amorphous InGaZnO4, O atom (bonded to 1 In and 2 Ga; to 1 In and 3 Ga without the defect; 1.86 Å from the defect) at an O vacancy holding one H (charge +1; as H on metal; the missing O was bonded to 2 Ga and 1 Zn; nearest metals Zn at 2.2 Å, Ga at 2.2 Å, Ga at 2.4 Å, Zn at 2.8 Å and Ga at 3.2 Å) by HSE06 on r²SCAN geometries (remark: such values missed their lab check; a learned potential made the glass) => nuclear quadrupole coupling constant C_Q of ¹⁷O -4.81 MHz